First-principles data

Formula; Case; Theory; Remark; Deuterium kinetic isotope effect (kH/kD) for the backward reaction at 125 °C; Deuterium kinetic isotope effect (kH/kD) for the backward reaction at 400 °C
a Si dangling bond (backed by two Si and one Ge) near the interface of SiO2 on Si0.5Ge0.5(001) strained to Si; 0.8 Å into the Si0.5Ge0.5 from interface 2, total charge 0, reaction: Si-H + HF → Si-F + H2; r2SCAN + harmonic transition-state theory; "one path at one site in one model; only H's modes are counted; no tunnelling; not checked against measurements"; 2.2; 2.0
a Si dangling bond (backed by two Ge and one O) near the interface of HfO2/SiO2 on Si0.75Ge0.25(001) strained to Si; 0.4 Å into the Si0.75Ge0.25 from interface 4, the lower (001) face of Si0.75Ge0.25 against SiO2, total charge 0, reaction: Si-H + H2S → Si-SH + H2; r2SCAN + harmonic transition-state theory; "one path at one site in one model; the products have a lower arrangement; only H's modes are counted; no tunnelling; not checked against measurements"; 1.8; 1.7
O vacancy near the interface of orthorhombic Hf0.5Zr0.5O2(100) on amorphous SiO2; 1.8 Å into the amorphous SiO2 from interface 1, total charge 0, reaction: Si-Si + HF → Si-F + H-Si; r2SCAN + harmonic transition-state theory; "one path at one site in one model; an end point may not be fully relaxed; may include a change elsewhere in the stack; the path dips below its end; the products have a lower arrangement; only H's modes are counted; no tunnelling; not checked against measurements"; 2.3; 1.8
gallium dangling bond back-bonded to three nitrogen atoms near the interface of SiO2 on polar Al0.25Ga0.75N faces; 0.6 Å into the Al0.25Ga0.75N from interface 1, the metal face, (0001), of Al0.25Ga0.75N against SiO2, total charge 0, reaction: among the atoms of Ga-H + H′2, a step that breaks Ga-H and H-H and forms Ga-O and H-H; r2SCAN + harmonic transition-state theory; "one path at one site in one model; a more direct path may be much lower; the H2 is bound to the site; the products have a lower arrangement; only H's modes are counted; no tunnelling; not checked against measurements"; 2.0; 1.9
an O vacancy near the interface of SiO2 on the polar faces of GaN; 6.1 Å into the amorphous SiO2 from interface 1, the Ga face, (0001), of GaN against SiO2, total charge +1, reaction: Si-H-Si → Si-Si + H on a nearby anion; r2SCAN + harmonic transition-state theory; "one path at one site in one model; more than one step, with one saddle converged; the products have a lower arrangement; only H's modes are counted; no tunnelling; not checked against measurements"; 4.7; 2.7